gaseous AlBr3(OMe2) (name: tribromo(dimethyl ether)aluminium) was studied in ωB97M-V//ωB97X-D3(BJ), where its Br 4p share of the orbital emptied by vertical ionization equals 100 % and its root-mean-square radius of the orbital emptied by vertical ionization equals 2.5 Å.